Computed values

1. As₄Bi₄S₃Se₈Te (Pm): r2SCAN+D3(BJ) direction-averaged hole mass mh (harmonic mean) 0.242 m₀
2. BrC₅F₃OS (P2₁/c): r2SCAN+D3(BJ) (remark: doubtful: it relaxed to a cell whose proportions differ from the given one's by over 8%) direction-averaged hole mass mh (harmonic mean) 3.116 m₀
3. ScHfNO2 (I212121), +2% biaxial strain in the (001) plane: mBEEF direction-averaged hole mass mh (harmonic mean) 0.967 m₀
4. aluminum phosphide (AlP) (F-43m), at the lattice parameters of AlAs: r2SCAN direction-averaged hole mass mh (harmonic mean) 0.335 m₀
5. C₄H₈N₂O₂Se (P-1), +1.5% strain applied along the [010] axis: r2SCAN+rVV10 (remark: doubtful) direction-averaged hole mass mh (harmonic mean) 3.656 m₀
6. C10H12O8 (P-1), at 1 GPa: HLE16 (remark: doubtful) direction-averaged hole mass mh (harmonic mean) 7.310 m₀
7. GeN₄SnZn₂ (Pmn2₁), +0.75% (010) biaxial strain: PBEsol direction-averaged hole mass mh (harmonic mean) 0.270 m₀, E(ε) − E(0) 1.278 meV atom⁻¹, average in-plane stress (σxx + σyy)/2 (tensile > 0) 2.349 GPa
8. Mg₂SSe₂TeZn₂ (Amm2): r2SCAN direction-averaged hole mass mh (harmonic mean) 0.362 m₀, median energy of optical transitions 6.080 eV
9. B₂CaTe₄ (I4/m): MS2 direction-averaged hole mass mh (harmonic mean) 0.574 m₀
10. lutetium sulfide (Lu₂S₃) (R-3m): MGGAC direction-averaged hole mass mh (harmonic mean) 0.830 m₀, median energy of optical transitions 6.767 eV
11. LiH₄PCO₃ (P2₁/c), +2.4% axial strain along [010] at fixed cross-section: r2SCAN+D3(BJ)-ATM direction-averaged hole mass mh (harmonic mean) 4.032 m₀, E(ε) − E(0) 0.764 meV atom⁻¹, longitudinal stress in uniaxial tension (+) or compression (−) 1.152 GPa
12. C₁₀H₁₂As₂O₄ (P-1): r2SCAN+D3(BJ) (remark: doubtful) direction-averaged hole mass mh (harmonic mean) 3.783 m₀
13. C₁₄H₂₄Ge₂ (C2/m): MVS (remark: doubtful) direction-averaged hole mass mh (harmonic mean) 6.630 m₀
14. zinc nitride (ZnN₆) (P2₁/c): rev-vdW-DF2 (remark: doubtful) direction-averaged hole mass mh (harmonic mean) 3.957 m₀
15. F₄Si (C2/c): r2SCAN+D3(BJ) (remark: doubtful) direction-averaged hole mass mh (harmonic mean) 6.825 m₀
16. ordered GeSe₀.₅Te₀.₅ (Cm): LDA (remark: doubtful: the gap is so narrow that the bands may be inverted) direction-averaged hole mass mh (harmonic mean) 0.227 m₀
17. AgAsMnTe₄Zn (I-4): AM05 direction-averaged hole mass mh (harmonic mean) 0.598 m₀, maximum atom-resolved spin moment 4.128 μ_B
18. Au₂BaF₂S₂Sr (P4mm): LDA direction-averaged hole mass mh (harmonic mean) 0.536 m₀
19. CaCu₂GeS₂Te₂ (P1): PBEsol direction-averaged hole mass mh (harmonic mean) 0.330 m₀
20. Au₂BiCs₄P (Amm2): LDA direction-averaged hole mass mh (harmonic mean) 0.792 m₀
21. K2PdH3Cl (Amm2): LMBJ (remark: doubtful) direction-averaged hole mass mh (harmonic mean) 1.681 m₀
22. HfSe₄Te (P2/m): LAK (remark: doubtful) direction-averaged hole mass mh (harmonic mean) 0.277 m₀
23. Se₂Si (C222₁): HSE06 (remark: doubtful) direction-averaged hole mass mh (harmonic mean) 2.525 m₀
24. Li-Lu-Ni-Pb compound LiLuNiPb (F-43m), +1% (001) biaxial strain: r2SCAN direction-averaged hole mass mh (harmonic mean) 0.213 m₀, E(ε) − E(0) 1.641 meV atom⁻¹, average in-plane stress (σxx + σyy)/2 (tensile > 0) 1.499 GPa